Calculated properties

Crystal  Symmetry  System  Theory  Remark  Result
4H-silicon carbide  P63mc  phosphorus–vacancy defect pair (P_Si–V_C), 4H polytype, charge +2, C3v symmetry, local vibrational mode: the only one, mostly of atoms other than the defect's P, in a phonon gap  HSE06 at r2SCAN's lattice  its lab check passed, but had no case like this  harmonic vibrational frequency 721 1/cm
HfS2 (P-3m1) with As on 2.08% of the S sites (6.2×10²⁰ cm⁻³)  -  bulk layered crystal, periodic array of neutral dopants, at the undoped r2SCAN+rVV10 lattice, site symmetry 3m  r2SCAN+rVV10  not checked against measurements  average As nearest-neighbor distance 2.661 Å; As displacement from the substitutional site 0.17 Å; total spin moment per impurity 1 μB; mean nearest-neighbour distance at the substitution site in the pristine host 2.539 Å
Q³ α-cristobalite SiO2(101) surface (4.9 SiOH nm⁻²)  -  band of the symmetric C-H stretch of CH2 bonded to two C (2 modes per cell) at the reacting site after the step O-H* + SiMe3(NC4H8) → O-SiMe2(NC4H8)* + CH4, cell area 1.6 nm²  rev-vdW-DF2  such values missed their lab check in r2SCAN+rVV10; the product may have lower forms  harmonic band position averaged over modes with intensities as weights 2973 1/cm
SiHCl2–H bond-breaking step SiH2Cl2* → SiHCl2* + H* on Si-terminated NbSi2(10-12) with 7.8 CH3O nm⁻² preadsorbed  -  surface cell area 1.53 nm²  RPBE//rev-vdW-DF2  the surface itself rearranges; the saddle has no imaginary mode on a rigid slab; the layer rearranges into a higher form than its reference, and a lower one may exist  reverse barrier height, E_b,rev, from products at infinite separation on the surface 0.65 eV
β-gallia  C2/m  germanium–nitrogen defect pair (Ge_Ga–N_O), charge-state-specific ground-state geometry  r²SCAN  the supercell may bias an open shell's anisotropy; not checked against measurements  slope of defect formation energy vs. (001) biaxial tensile strain, charge state +1, Fermi level at VBM -51 meV/%; linear coefficient of E_f(ε) for uniaxial stress in the [100] direction, ε > 0 in tension, charge state +1, ε_F at the VBM -14 meV/%
amorphous oxide of In and Ga in the atomic ratio 1:2  -  H atom (neighbours Ga at 1.58 Å (which has 3 O), Ga at 2.13 Å (3 O); nearest O at 2.58 and 2.76 Å) at an O vacancy holding one H (charge 0; as H on metal; the missing O was bonded to 1 In and 2 Ga; nearest metals Ga at 1.8 Å, Ga at 1.9 Å, In at 2.5 Å, In at 3.3 Å and Ga at 3.4 Å)  HSE06 on r2SCAN geometries  a learned potential made the glass; this form is never the stable one in HSE06  s-orbital spin population in the atom's PAW sphere 0.014 electrons
clean Pd(111) surface  -  Si atom (in C6H18N3Si; bonded to 3 N, and to 2 Pd of the surface) of reacted SiH(NMe2)3 (split into C6H18N3Si (on Pd) and H (on Pd)), adsorption density 0.95 nm⁻²  r2SCAN on r2SCAN+rVV10 geometries  other products may be lower  Bader effective charge of silicon in the ground state 2.57 e; QTAIM charge of Si in the presence of the core hole, including the hole's charge 2.03 e; Bader electron gain ΔN of the adsorbate in response to core ionization (overestimates the transferred charge) 1.18
one Mg atom on free-standing monolayer 1H-MoTe2 with one Mo vacancy  -  where it lands, in a periodic sheet of 62 atoms  r2SCAN+rVV10  the spin state depends on the k-mesh  HOMO energy relative to the vacuum level on the atom's side -5.03 eV; lowest unoccupied eigenvalue aligned to the electrostatic vacuum potential on the atom's side -4.90 eV
rhombohedral indium gallium zinc oxide (ZnInGaO4)  R3m  substitutional arsenic impurity at the oxygen site (As_O), ordered structure, O site coordinated by 1 Ga and 3 Zn, neutral charge state, 1 unpaired electron  r2SCAN + T-matrix  not checked against measurements; leaves out scattering by the defect's spin or reorientation; the real, disordered material conducts heat much less well  first (lowest) phonon-scattering resonance frequency, from phase shifts, whether sharp or broad 1.7 THz
a single Pd adatom on Rh(111)  -  -  RPBE  the same calculation in r2SCAN+rVV10 missed its lab check on barriers  lowest-barrier direction's hop activation energy 0.110 eV
wurtzite gallium(III) nitride  P63mc  cadmium–magnesium defect pair (Cd_Ga–Mg_Ga), charge -1, spin 1/2, about Cs symmetry, nucleus: Cd with 4 N at 2.14 to 2.25 Å, part of the defect, 2.25 Å from the atom with the most spin  PBEsol on HSE06 geometries  -  spin-up minus spin-down electron count in the atom's Voronoi cell 0.046 electrons
N vacancy near the interface of Si3N4 deposited on the polar faces of Al0.25Ga0.75N  -  site 1.4 Å inside Al0.25Ga0.75N from interface 1, where the metal face (0001) of Al0.25Ga0.75N meets Si3N4, with 4 Ga nearest neighbours  HSE  one site in one model  M_tot (spin) for charge state 0 1 μB; d_min(Ga–Ga) across the vacancy, q = 0 2.83 Å; maximum on-site spin moment from Hirshfeld partitioning, on Ga, charge state 0 0.24 μB
Ge vacancy with added 3 H near the interface of pseudomorphic Si0.5Ge0.5 on Si(001)  -  3.5 Å from interface 1 on the Si0.5Ge0.5 side  TASK  one site in one model; one charge is only metastable; the same calculation in HSE06 missed its lab check  defect transition level (+1/0) above E_V of Si0.5Ge0.5 -0.33 eV
the reaction CH3CH2CH2C* → CH3CH2CHC* + H* on Al/Cu-terminated θ-CuAl2(101)  -  -  harmonic transition-state theory on RPBE//rev-vdW-DF2  -  log10 of the forward rate constant in s⁻¹ at 200 °C 3.3; log10 of the forward rate constant in s⁻¹ at 300 °C 4.9; log10 of the forward rate constant in s⁻¹ at 400 °C 6.1; log10 of the reverse rate coefficient in s⁻¹ per surface site at 300 °C, for unit coverages of the reacting species 4.3
clean W(110) surface  -  O atom (bonded to C, and to W of the surface) of intact adsorbed benzaldehyde, adsorption density 0.88 nm⁻²  r2SCAN ΔSCF on r2SCAN+rVV10 geometries  its lab check passed, but had no case like this  binding energy of the O 1s photoemission line (zero at the Fermi level, calibrated using one measured line) 531.03 eV
initially bare hexagonal La2O3(0001), after adsorbing 0.8 HCl per nm²  -  1.20 nm² cell  r2SCAN+rVV10  from a provisional projection  mean ICOHP per Cl-La bond, added Cl with 2 La neighbors -2.29 eV; ⟨ICOBI⟩(Cl–La), added Cl, CN_La = 2 0.37
orthorhombic titanium disilicide (TiSi2)  Fddd  freestanding 3.09-nm-thick (010)-oriented thin film, slab of 45 atomic planes at 300 K, two silicon-terminated surfaces, each cut 0.72 Å above the next titanium plane, current flow parallel to [10-1], indexed with a shortest and c longest  r²SCAN  not checked against measurements  width-normalized ballistic conductance at ΔE_F = -0.2 eV 20.3 G₀/nm; width-normalized ballistic conductance at ΔE_F = -0.1 eV 20.2 G₀/nm; width-normalized ballistic conductance at ΔE_F = +0.1 eV 17.8 G₀/nm; width-normalized ballistic conductance at ΔE_F = +0.2 eV 16.7 G₀/nm
amorphous In-Ga-Zn oxide (In:Ga:Zn = 2:3:1)  -  Ga atom (bonded to 4 O; 3.76 Å from the defect) at interstitial H (charge -1; as H on metal; nearest metals In at 1.7 Å, Zn at 2.7 Å, Zn at 2.9 Å, Ga at 3.3 Å and Ga at 3.8 Å)  HSE06 on r2SCAN geometries  such values missed their lab check; a learned potential made the glass; usually not the lowest form at this charge; includes a lasting rearrangement of the glass  ⁷¹Ga quadrupole coupling constant (C_Q) 21.9 MHz
amorphous phase of In-Ga-Zn-O with 3:2:1 cation stoichiometry  -  O atom (bonded to 1 In, 1 Ga and 1 Zn at 1.91 to 2.22 Å), defect-free, melt-quenched sample 6  HSE06 on r2SCAN geometries  such values missed their lab check; a learned potential made the glass  ¹⁷O quadrupolar coupling constant C_Q 4.12 MHz
hydrogen at a Σ5 (001) twist grain boundary in face-centered cubic iridium  -  interstitial, 1.35 solute atoms/nm²  r2SCAN + Landauer transport  this method missed its lab check on pure metals' clean boundaries; may not be converged  added area-specific resistance vs. the undoped boundary 0.013 fΩ m²; area-specific resistance 0.617 fΩ m²; average reflection probability R 55.6 %; specific Landauer conductance (per unit area) 0.9005 ×10¹⁵ S/m²
phosphorus substituting for aluminum at the coincidence interface of Al3Sc(111) with Si-terminated zinc-blende (3C) SiC(111)  -  solute coverage 1 atom per 1.16 nm², 4:13 coincidence cell, 13.9° rotation, SiC strained 4.1% and 4.1%  RPBE  the same calculation in r2SCAN missed its lab check; an idealized interface, with no sites tried inside the SiC; the conductor would break within itself first  Δ(2γ_int) per solute atom in the Rice-Wang model, solute on the Al3Sc fracture surface (negative = embrittling) -0.12 eV
α-arsenic(III) telluride  C2/m  substitutional rhodium impurity at the arsenic site (Rh_As), Wyckoff letter i, multiplicity 4, bonded to 6 Te, mean bond length 2.87 Å  r2SCAN+rVV10  -  d_min(Rh–Te), q = 0 2.62 Å; off-center displacement of Rh (charge state 0) 0.15 Å
6-coordinate surface site on α-AlF3(01-12)  -  reaction Al(NMe2)* + F* + HNMe2(g) → Al(NMe2)2* + HF(g) at a top Al atom (originally bonded to 6 F), 1.92 nm² surface cell  r2SCAN+rVV10  not checked against measurements; a state may be metastable  reaction energy of the ligand uptake step 1.39 eV
2H-aluminum nitride  -  germanium–silicon defect pair (Ge_Al–Si_Al), charge +1, spin 1/2, about Cs symmetry, nucleus: Al with 4 N at 1.88 to 1.90 Å, 3.16 Å from the atom with the most spin, mean of 2 alike  HSE  this charge is never the stable one  spin-up minus spin-down electron count in the atom's Voronoi cell 0.008 electrons; s-orbital spin population in the atom's PAW sphere 0.001 electrons; atomic p spin population ρ_p (PAW sphere) 0.001 electrons; atomic d spin population ρ_d (PAW sphere) 0.001 electrons